Calculations on C10H4N2S6 (P-1) with r2SCAN+rVV10 yield a mean net atomic charge of C from Bader analysis of 0.06 e, a mean net atomic charge of H from Bader analysis of 0.09 e, a mean net atomic charge of N from Bader analysis of -1.22 e and a mean net atomic charge of S from Bader analysis of 0.25 e.
With r2SCAN+rVV10, we obtain for HfSnF6 (P2/c) a mean net atomic charge of Hf from Bader analysis of 2.94 e, a mean net atomic charge of Sn from Bader analysis of 1.69 e and a mean net atomic charge of F from Bader analysis of -0.77 e.
With r2SCAN+rVV10, we obtain for LaInSn₂Cl₈ (P-1) a mean net atomic charge of La from Bader analysis of 2.13 e, a mean net atomic charge of In from Bader analysis of 0.83 e, a mean net atomic charge of Sn from Bader analysis of 1.34 e and a mean net atomic charge of Cl from Bader analysis of -0.71 e.
With r2SCAN, we obtain for La₂CdPtO₆ (P2₁/c) a mean net atomic charge of La from Bader analysis of 2.16 e, a mean net atomic charge of Cd from Bader analysis of 1.30 e, a mean net atomic charge of Pt from Bader analysis of 1.55 e and a mean net atomic charge of O from Bader analysis of -1.20 e.